First-principles data

scalar-relativistic r²SCAN run on an isolated pair of neutral Zr and Xe atoms, lowest electronic state found, relative to the separate atoms (remark: not checked against measurements) finished: two-body interaction energy at 0.35 Å separation = 8383.2 eV, two-body interaction energy at 0.4 Å separation = 5752.9 eV, two-body interaction energy at 0.45 Å separation = 4129.8 eV, two-body interaction energy at 0.5 Å separation = 3075.1 eV, two-body interaction energy at 0.6 Å separation = 1780.5 eV, two-body interaction energy at 0.7 Å separation = 1044.4 eV
scalar-relativistic MP2 run on two-atom system of uncharged B and Ne in free space, lowest electronic state found, relative to the separate atoms (remark: not checked against measurements) finished: two-body interaction energy at 0.7 Å separation = 48.80 eV, two-body interaction energy at 0.8 Å separation = 28.08 eV, two-body interaction energy at 0.9 Å separation = 16.70 eV, two-body interaction energy at 1 Å separation = 10.41 eV, two-body interaction energy at 1.1 Å separation = 6.859 eV, two-body interaction energy at 1.2 Å separation = 4.793 eV
scalar-relativistic MP2 run on two-atom system of uncharged Co and Re in free space, lowest electronic state found, relative to the separate atoms (remark: not checked against measurements) finished: two-body interaction energy at 0.3 Å separation = 11010.1 eV, two-body interaction energy at 0.35 Å separation = 7267.7 eV
scalar-relativistic ωB97M-V run on two-atom system of uncharged As and Rb in free space, lowest electronic state found, relative to the separate atoms (remark: not checked against measurements) finished: two-body interaction energy at 0.7 Å separation = 613.3 eV, two-body interaction energy at 0.8 Å separation = 368.2 eV, two-body interaction energy at 0.9 Å separation = 234.7 eV, two-body interaction energy at 1 Å separation = 155.2 eV, two-body interaction energy at 1.1 Å separation = 104.3 eV, two-body interaction energy at 1.2 Å separation = 70.35 eV
scalar-relativistic r²SCAN run on two-atom system of uncharged Fe and Tc in free space, lowest electronic state found, relative to the separate atoms (remark: not checked against measurements; r2SCAN's free Tc atom has a configuration that isn't the lowest in CCSD(T)) finished: two-body interaction energy at 1.5 Å separation = 3.802 eV, two-body interaction energy at 1.6 Å separation = 1.223 eV, two-body interaction energy at 1.8 Å separation = -0.738 eV, two-body interaction energy at 2 Å separation = -1.665 eV
scalar-relativistic LDA run on two-atom system of uncharged Ti and Hg in free space, lowest electronic state found, relative to the separate atoms (remark: not checked against measurements) finished: two-body interaction energy at 1.3 Å separation = 46.43 eV, two-body interaction energy at 1.4 Å separation = 31.10 eV, two-body interaction energy at 1.5 Å separation = 20.81 eV, two-body interaction energy at 1.6 Å separation = 13.70 eV, two-body interaction energy at 1.8 Å separation = 5.584 eV, two-body interaction energy at 2 Å separation = 1.819 eV
scalar-relativistic PBE0 run on two-atom system of uncharged He and Mo in free space, lowest electronic state found, relative to the separate atoms (remark: not checked against measurements) finished: two-body interaction energy at 0.7 Å separation = 73.45 eV, two-body interaction energy at 0.8 Å separation = 46.40 eV, two-body interaction energy at 0.9 Å separation = 30.15 eV, two-body interaction energy at 1 Å separation = 19.69 eV, two-body interaction energy at 1.1 Å separation = 12.95 eV, two-body interaction energy at 1.2 Å separation = 8.631 eV
scalar-relativistic CCSD(T) run on two-atom system of uncharged Sc and Ru in free space, lowest electronic state found, relative to the separate atoms (remark: not checked against measurements) finished: two-body interaction energy at 0.3 Å separation = 6410.0 eV, two-body interaction energy at 0.35 Å separation = 4316.4 eV, two-body interaction energy at 0.4 Å separation = 3000.9 eV, two-body interaction energy at 0.45 Å separation = 2159.0 eV, two-body interaction energy at 0.5 Å separation = 1590.5 eV, two-body interaction energy at 0.6 Å separation = 910.4 eV